TaTiHf₂N in P4/mmm, #123, neutral Ta-on-Ti antisite defect, supercell size: 30 atoms, reference: pure elements / DFT-r2SCAN / ΔEf 0.51 eV
BaPtTeO6 in P312 / r²SCAN+rVV10 / theoretical minimum direct energy gap 2.690 eV
MnCa₂I₆, Te incorporated on the I sublattice in a sheet, 1/24 substitution / vdW-DF-C09 (remark: doubtful) / VBM depth below vacuum 5.84 eV
Cu2ZnSiS2Te2 in Fmm2 / DFT-HSE06 / theoretical largest energy gap near the Fermi level 0.960 eV / theoretical energy gap between occupied and unoccupied states 0.960 eV
ordered Sn₀.₆Ge₀.₄ in Cm, #8, Si incorporated on the Ge sublattice (next to 4 Ge and 4 Sn), 8.33% Si doping / DFT-PBEsol / electronic DOS in a window of about ±0.4 eV centered on the Fermi energy 0.442 states/eV per atom
Ru₅WSc₄ in P4/mmm, #123, (110) surface, slab thickness = 6.6 Å / DFT-PBEsol (remark: doubtful) / electronic DOS in a window of about ±0.2 eV centered on the Fermi energy 1.022 states/eV per atom
SrBaSi in F4̄3m, #216 / DFT-r2SCAN / volume 40.1 A^3/atom
Li₃BrI₂ in Imm2, #44 / DFT-PBEsol / elastic Debye temperature θD 136.7 K